Computed values

Crystal  Space group  Case  Functional  Result
orthorhombic ordered WS1.5Se0.5  #44  fixed Sn2S3Se cell  r2SCAN meta-GGA  nearest-neighbor distance averaged over all atoms 2.483 Å; average nearest-neighbor distance at the 6-coordinate W site 2.566 Å
PtP2  Pa-3  on the lattice of PtAs2  r2SCAN meta-GGA  nearest-neighbor distance averaged over all atoms 2.347 Å; average nearest-neighbor distance at the 4-coordinate P site 2.460 Å
trigonal InGa2N3 (indium gallium nitride)  #156  fixed InAl2N3 cell  r2SCAN meta-GGA  nearest-neighbor distance averaged over all atoms 1.936 Å; average nearest-neighbor distance at the 4-coordinate Ga site 1.945 Å
tetragonal BaMgZrSe4 (barium magnesium zirconium selenide)  #125  +2.4% biaxial strain in (001), no Poisson relaxation  r2SCAN meta-GGA  nearest-neighbor distance averaged over all atoms 2.694 Å; shortest Mg–X distance (X in the first shell) 2.635 Å; distance from Mg to its farthest first-shell neighbor 2.635 Å
orthorhombic Nb-Zn compound NbZn2  #71  fixed NbPd2 cell  r2SCAN meta-GGA  nearest-neighbor distance averaged over all atoms 2.750 Å; average nearest-neighbor distance at the 12-coordinate Zn site 2.800 Å
tetragonal NdOs2Al2B (neodymium osmium aluminum boride)  #123  -  DFT (PBEsol)  nearest-neighbor distance averaged over all atoms 2.356 Å; a-axis length 4.187 Å
orthorhombic W-Nb compound W2Nb  #65  fixed W2Re cell  r2SCAN meta-GGA  nearest-neighbor distance averaged over all atoms 2.709 Å; average nearest-neighbor distance at the 8-coordinate Nb site 2.727 Å
tetragonal ZnInAlS4 (zinc indium aluminum sulfide)  #82  fixed ZnGaAlS4 cell  r2SCAN meta-GGA  nearest-neighbor distance averaged over all atoms 2.287 Å; average nearest-neighbor distance at the 4-coordinate In site 2.444 Å
rhombohedral ordered NbAs0.5P0.5  #160  fixed Hf2AsP cell  DFT (PBEsol)  nearest-neighbor distance averaged over all atoms 2.577 Å; average nearest-neighbor distance at the 6-coordinate Nb site 2.643 Å
TiMo3B4  Pmm2  on the lattice of TiNb3B4  r2SCAN meta-GGA  nearest-neighbor distance averaged over all atoms 2.129 Å; average nearest-neighbor distance at the 7-coordinate Mo site 2.424 Å
cubic Ba3InO (barium indium oxide)  #221  +3% biaxial strain in (001), no Poisson relaxation  r2SCAN meta-GGA  nearest-neighbor distance averaged over all atoms 3.026 Å; shortest O–X distance (X in the first shell) 2.753 Å; distance from O to its farthest first-shell neighbor 2.836 Å
monoclinic Pd5Ge (palladium germanide)  #12  fixed Ni5Ge cell  r2SCAN meta-GGA  nearest-neighbor distance averaged over all atoms 2.456 Å; average nearest-neighbor distance at the 12-coordinate Pd site 2.488 Å
tetragonal AgH4MoNSe4  #82  fixed AgH4MoNS4 cell  HSE06+D3  nearest-neighbor distance averaged over all atoms 1.755 Å; mean radius of the first coordination shell around the selenium site 2.318 Å
Cd2HfO4  C2/m  +2.25% biaxial strain in the (001) plane, other dimensions held  HSE06 hybrid DFT  nearest-neighbor distance averaged over all atoms 2.107 Å; shortest O–X distance (X in the first shell) 2.065 Å; distance from O to its farthest first-shell neighbor 2.266 Å
tetragonal MgRhNi2C (magnesium rhodium nickel carbide)  #123  fixed MgCoNi2C cell  r2SCAN meta-GGA  nearest-neighbor distance averaged over all atoms 2.028 Å; average nearest-neighbor distance at the 2-coordinate Rh site 1.842 Å
rhombohedral ordered Ga0.5Al0.5As0.5Sb0.5  #160  applied [11-20]–[0001] shear of +4.5%  r2SCAN meta-GGA  nearest-neighbor distance averaged over all atoms 2.519 Å; shortest Sb–X distance (X in the first shell) 2.588 Å; distance from Sb to its farthest first-shell neighbor 2.671 Å
orthorhombic La2Pd2O3N  #69  fixed La2Ni2O3N cell  r2SCAN meta-GGA  nearest-neighbor distance averaged over all atoms 2.108 Å; average nearest-neighbor distance at the 4-coordinate Pd site 1.955 Å
hexagonal Ti2RhPtSi2 (titanium rhodium platinum silicide)  #187  fixed Ti2RhPtGa2 cell  DFT (PBEsol)  nearest-neighbor distance averaged over all atoms 2.545 Å; average nearest-neighbor distance at the 11-coordinate Si site 2.722 Å
trigonal ordered Cd0.5Hg0.25Zn0.25Te  #156  applied [0001]–[11-20] shear of +4.5%  HSE06 hybrid DFT  nearest-neighbor distance averaged over all atoms 2.769 Å; shortest Cd–X distance (X in the first shell) 2.812 Å; distance from Cd to its farthest first-shell neighbor 2.847 Å
TaMn4Ru  F-43m  +2% biaxial strain in the (111) plane, other dimensions held  r2SCAN meta-GGA  nearest-neighbor distance averaged over all atoms 2.466 Å; shortest Mn–X distance (X in the first shell) 2.321 Å; distance from Mn to its farthest first-shell neighbor 2.415 Å
tetragonal ordered MnCd0.5Zn0.5O2  #121  fixed Mg2CdZnO4 cell  DFT (PBEsol)  nearest-neighbor distance averaged over all atoms 1.989 Å; average nearest-neighbor distance at the 4-coordinate Mn site 1.999 Å
hexagonal TaNiSi (tantalum nickel silicide)  #189  fixed ZrNiSi cell  r2SCAN meta-GGA  nearest-neighbor distance averaged over all atoms 2.504 Å; average nearest-neighbor distance at the 15-coordinate Ta site 2.959 Å
Bi3AsS3Te3  Pm  on the lattice of Bi3SbS3Te3  r2SCAN+D3(BJ)  nearest-neighbor distance averaged over all atoms 2.829 Å; average nearest-neighbor distance at the 6-coordinate As site 2.801 Å
tetragonal YZrC2 (yttrium zirconium carbide)  #123  fixed YZrN2 cell  r2SCAN meta-GGA  nearest-neighbor distance averaged over all atoms 2.360 Å; average nearest-neighbor distance at the 6-coordinate C site 2.363 Å